ZnTa$_2$N$_4$ (space group Fd$\bar{3}$m, no. 227), neutral N vacancy, relative to the pure elements, supercell of 28 atoms | r2SCAN+D3(BJ) | formation energy 3.20 eV
HfN (space group P63/mmc), (10-10) surface, 10.8 Å film | r²SCAN | work function 3.95 eV; vs experimental value: HfN (Fm-3m): work function 3.7 eV
InGaSe$_2$Te$_2$ (space group P1, no. 1) | HSEsol (remark: doubtful) | hole mass (harmonic mean over directions) 0.402 m_e
Co$_2$Al$_5$ (space group P6$_3$/mmc, no. 194), Sn incorporated on the Al sublattice (next to 10 Al and 3 Co), 1 out of 20 | OFR2 | density of states within about 0.4 eV of the Fermi level 0.286 states/eV per atom
YScIn$_2$N$_4$ (space group C2/m, no. 12) | r²SCAN | mean electronic relative permittivity 8.601 | long-wavelength refractive index (mean over directions) 2.933
Zr$_2$TiS$_6$ (space group P$\bar{3}$m1, no. 164), neutral Cu interstitial defect, relative to the pure elements, supercell of 36 atoms | PET-OMat-S (machine-learned potential) (remark: doubtful: it includes the strain energy of another functional's geometry) | formation energy -0.02 eV
LaPTe (space group Pnma) | r²SCAN | lattice constant a 7.923 Å | lattice constant b 4.080 Å | lattice constant c 10.29 Å | density 5.942 g/cm³ | mean distance to the nearest neighbour 2.896 Å | shortest distance between two atoms 2.473 Å
V$_2$CdCl$_6$ (space group C2/m, no. 12), Nb incorporated on the vanadium sublattice, 1 out of 6 | rMS-RPBEl (remark: not the ground state) | largest spin moment on one atom 2.661 μB
Y$_3$Ir$_2$Pd (space group C2/m, no. 12), Cd incorporated on the Pd sublattice, 1 out of 4 | HSE06 | density of states within about 0.4 eV of the Fermi level 0.374 states/eV per atom
Ti5WRu6 (space group Immm) | GAM | density of states within about 0.4 eV of the Fermi level 0.724 states/eV per atom
As4S3O (space group P1) | rVV10 (remark: doubtful: the gap is so narrow that the bands may be crossed or inverted) | calculated band gap 0.07 eV
NbV$_2$Ga$_2$ (space group C2/m, no. 12) | r2SCAN-L | density of states within about 0.2 eV of the Fermi level 0.563 states/eV per atom
BaSe$_3$ (space group Cmcm, no. 63), (001) facet, thickness t = 14.6 Å | vdW-DF3-opt1 | ionization energy 4.53 eV
RbScS$_2$ (space group R$\bar{3}$m, no. 166) | r²SCAN | formation energy -2.03 eV per atom
InAl$_3$As$_2$Sb$_2$ (space group P3m1, no. 156), (11$\bar{2}$0) facet, thickness t = 10.6 Å | MS-B86bl (remark: doubtful: it includes the strain energy of another functional's geometry) | surface energy 0.36 J/m²
CaCu$_2$Al (space group P6$_3$/mmc, no. 194), (10$\bar{1}$0) facet, thickness t = 10.9 Å | LDA (remark: doubtful) | density of states within about 0.2 eV of the Fermi level 0.435 states/eV per atom
Ti$_3$V (space group Cmcm, no. 63), (110) facet, thickness t = 10.8 Å | SCAN+rVV10 | density of states within about 0.2 eV of the Fermi level 1.273 states/eV per atom
SnGe$_{11}$ (space group P1, no. 1), Al incorporated on the Ge sublattice (site 9 of 11), 1 out of 33 | r²SCAN | density of states within about 0.4 eV of the Fermi level 0.121 states/eV per atom
Zr2NiS4 (space group Cm), (010) surface, 5.5 Å film | SG4 | ionization energy 4.52 eV
HfV$_2$MoO$_6$ (space group R3, no. 146), Ta incorporated on the vanadium sublattice (site 1 of 2), 1 out of 8 | PBEsol+DMFT | largest lasting moment of a d shell in the paramagnet 2.819 μB | largest instantaneous moment of a d shell 2.934 μB
MoIr2Co (space group I4/mmm), neutral H interstitial, 32-atom cell, from the pure elements | r2SCAN+rVV10 (remark: doubtful: it includes the strain energy of another functional's geometry) | formation energy 0.29 eV
Sc$_3$Pd$_2$Ni (space group P4/mmm, no. 123), neutral Ni vacancy, relative to the pure elements, supercell of 24 atoms | PBEsol | formation energy 1.50 eV
Sr$_2$Zn$_3$O$_5$ (space group Immm, no. 71), (010) facet, thickness t = 4.2 Å | r2SCAN+D3(BJ) | electron affinity 2.66 eV
Hf$_4$VN$_4$ (space group I4/m, no. 87), (110) facet, thickness t = 4.9 Å | r2SCAN+SOC | work function 2.97 eV